Calculated properties

rhombohedral BiInAsSb (R3m) by GGA-PBE => density of states N(E) averaged over approximately E$_{F}$ ± 0.2 eV 0.613 states/eV per atom
WC-type niobium nitride by LDA (VWN)+SOC => density of states N(E) averaged over approximately E$_{F}$ ± 0.2 eV 0.122 states/eV per atom
hexagonal CoMg (P$\bar{6}$m2) by GGA-PBE => density of states N(E) averaged over approximately E$_{F}$ ± 0.2 eV 1.266 states/eV per atom, mean Fermi velocity ⟨v$_{F}$⟩ 2.471 10⁵ m/s, spin polarisation in the vicinity of the Fermi level -64.98 %, maximum local spin moment 1.429 μB
cubic Rb$_{2}$AgTiF$_{6}$ (Fm$\bar{3}$m) by GGA-PBEsol (remark: doubtful: the average over energy may be far from the value at the Fermi level itself, and can even change the other way) => density of states N(E) averaged over approximately E$_{F}$ ± 0.2 eV 0.772 states/eV per atom